Calculated properties

[r2SCAN] PdV4S8 (I-4m2, tetragonal): heat of formation = -0.97 eV atom⁻¹
[r2SCAN] ZrTi2As (Cmcm): heat of formation = -0.80 eV atom⁻¹
[r2SCAN] ordered Mg3In0.8Ga0.2 (P4/mmm, tetragonal): heat of formation = -0.10 eV atom⁻¹
[r2SCAN] Ta5Nb6W (Immm, orthorhombic): heat of formation = 0.00 eV atom⁻¹
[r2SCAN] Ce2NiO2Se2 (P-4m2, tetragonal): heat of formation = -2.50 eV atom⁻¹
[r2SCAN] Cu4Se3 (Fd-3m, cubic): heat of formation = -0.11 eV atom⁻¹
[r2SCAN] Tl4Sb2O5 (Cm, monoclinic): heat of formation = -1.02 eV atom⁻¹
[r2SCAN] Sr2TaNb4O9 (P4/mmm, tetragonal): heat of formation = -2.82 eV atom⁻¹
[r2SCAN+rVV10] Ba3AsN (Pm-3m, cubic): heat of formation = -0.98 eV atom⁻¹
[r2SCAN+U] Tl2NpI2Br4 (C2/m, monoclinic): heat of formation = -1.25 eV atom⁻¹
[r2SCAN] RhPt (I41/amd): heat of formation = -0.03 eV atom⁻¹
[r2SCAN] SmPdAl (Pnma): heat of formation = -0.89 eV atom⁻¹
[r2SCAN] FeSi4P4 (P1, triclinic): heat of formation = -0.27 eV atom⁻¹
[r2SCAN] Ca2LaNi4Al2 (C2/m): heat of formation = -0.37 eV atom⁻¹
[r2SCAN] NiCu14Si (Amm2): heat of formation = -0.03 eV atom⁻¹
[r2SCAN+rVV10] PSeCl9 (Ima2, orthorhombic): heat of formation = -0.70 eV atom⁻¹
[r2SCAN] CoNiIr4 (Cmc21): heat of formation = 0.05 eV atom⁻¹
[r2SCAN] Zr3Ni6As5 (Pmmn, orthorhombic): heat of formation = -0.75 eV atom⁻¹
[r2SCAN] V4WCr5 (P4/mmm, tetragonal): heat of formation = 0.04 eV atom⁻¹
[r2SCAN+rVV10] CsCdBrCl2 (P4/mmm, tetragonal): heat of formation = -1.73 eV atom⁻¹
[r2SCAN] ScZrAu2Ga2 (P-6m2, hexagonal): heat of formation = -0.72 eV atom⁻¹
[r2SCAN] La3YSn2 (Ibam, orthorhombic): heat of formation = -0.73 eV atom⁻¹
[r2SCAN+rVV10] TlInAt2 (R-3m, rhombohedral): heat of formation = -0.45 eV atom⁻¹
[r2SCAN] BaCuGe (P2_13, cubic): heat of formation = -0.44 eV atom⁻¹